Within rev-vdW-DF2, the transition state for diffusion of N into the Si/Ti-terminated TiSi(210) surface (axes b < c < a, 1.0 N atoms/nm², between its most stable site on the surface and that up to 2.15 Å deep) is found to have a lower of the two N vibrational frequencies perpendicular to the path (host atoms fixed) of 394 cm^-1 and a frequency ν of the stiffer of the two N vibrations perpendicular to the diffusion path, host held fixed of 517 cm^-1. Within r2SCAN, an extra N atom in amorphous Ti35Al15N50 (in one cell, at the highest saddle of the easiest endless path, with nearby atoms Ti 1.81, Ti 1.98, Ti 2.23 Å away) (remark: a learned potential made the glass; no mode is imaginary here, as the unstable one also moves the host) is found to have a frequency of the lowest of three localized N vibrations with the host held fixed of 177 cm^-1, a N vibrational frequency (host atoms fixed, middle of three modes) of 428 cm^-1 and a vibrational frequency ν_max of N (highest of 3 modes, fixed host) of 748 cm^-1.